First-principles data

With r²SCAN+rVV10, we obtain for Cu2Se [P-1] a calculated band gap of 0.13 eV. In experiments on Cu2Se (fluorite, Fm-3m), the band gap is 1.2 eV (300 K, direct, uncertain). Calculations on AgAu2CuSi2Te8Zn2 [P2, #3] with r²SCAN yield a ΔEf of -0.20 eV/atom. With GGA-PBEsol, we obtain for AuNTi3 [Pm-3m, #221] a volume per atom of 13.7 Å^3/atom. With r²SCAN, we obtain for BrCl5Cs2 [P2_1/m, #11] a ΔEf of -1.26 eV/atom. Calculations on VO2F (vanadium dioxyfluoride) [P6_3/m, #176] with r²SCAN yield a calculated smallest valence-to-conduction band separation at the same k-point of 3.23 eV. With Boltzmann equation in r²SCAN, we obtain for TiO2 (titania) [C2/m, #12] (temperature: 300) a BTE-calculated mean phonon thermal conductivity κph at room temperature using the r²SCAN functional of 5.63 W/m·K, a lowest directional κL at room temperature (r2SCAN) of 3.75 W/m·K, a κph anisotropy (most conductive over least conductive direction) at room temperature in r2SCAN of 2.3, a mean relative phonon linewidth at room temperature (r2SCAN) of 2.7 % and a fraction of the phonon thermal conductivity carried by interband tunneling at room temperature (r2SCAN BTE) of 10.19 %. As measured, TiO2 (P42/mnm) has a thermal conductivity of 8.4 W/(m K) (polycrystal, 300 K, sample density 4157 kg/m3). With r²SCAN+rVV10, we obtain for Al15As20BIn4 [P1, #1] a magnetization M of 0.00 μB per atom. With r²SCAN+rVV10, we obtain for Sn2GeTe3 [Cmc21] (temperature: 300) a phonon thermal conductivity κph in the direction where it is highest, from the Boltzmann equation with r2SCAN at room temperature of 1.58 W/m·K, a mean κ_lat at room temperature with no phonon–isotope scattering (r2SCAN phonon BTE) of 1.09 W/m·K, a Γ_4ph/Γ_total of heat-carrying phonons at room temperature (r2SCAN, BTE) of 16.4 %, a κ-weighted median phonon MFP (r2SCAN, BTE, 300 K) of 13.1 nm, a lattice thermal conductivity κa at room temperature from r2SCAN BTE calculations of 1.58 W/m·K and a κ_lat,b (300 K, BTE, r2SCAN) of 0.52 W/m·K. With AMSET without the carriers' screening of phonons (r²SCAN's bands fitted to HSE06's, with spin-orbit coupling), we obtain for Cl5CuTe [C2, #5] (temperature: 300, bands: hse06, carriers: electrons, doping: 19) an n-type Seebeck coefficient S (10¹⁹ cm⁻³, 300 K, AMSET) of -407 uV/K, an AMSET power factor at room temperature and optimal electron doping of 8.0 μW/(cm K²), an AMSET-calculated best-axis power factor (PF) at room temperature, maximized over electron concentration of 23.5 μW/(cm K²), an AMSET peak σS² along the most favourable axis divided by σS² along the least favourable axis at equal n-type doping and 300 K of 1000 and a peak n-type ZT at room temperature with an assumed lattice thermal conductivity of 0.21. Calculations on CrF2 (chromium difluoride) [P2_1/c, #14] with r²SCAN yield a magnetization M of 1.33 μB per atom. Calculations on Al4Ga3I16Tl [P2, #3] with HSEsol yield a calculated band gap of 3.68 eV. With HSE, we obtain for chalcopyrite cadmium germanium phosphide a calculated smallest valence-to-conduction band separation at the same k-point of 1.67 eV. As measured, it has a band gap of 1.8 eV. Calculations on N2TeZr2 [P6_3/mmc, #194] with HSE yield a volume per atom of 16.5 Å^3/atom. Calculations on BaBr3Cl11W6 [R3, #146] with r²SCAN yield a ΔEf of -1.14 eV/atom. With DD-r²SCANH with spin-orbit coupling, we obtain for Cd3S2Se [Fdd2, #43] a calculated band gap of 2.28 eV. With r²SCAN, we obtain for CdMg23Sr6 [Fm-3m, #225] a theoretical density of 2.36 g/cc, an energy relative to the most stable decomposition products of 16 meV atom⁻¹, an atomization energy per atom of 1.79 eV/atom and an electronic density of states at the Fermi level N(EF) of 0.51 per eV per atom.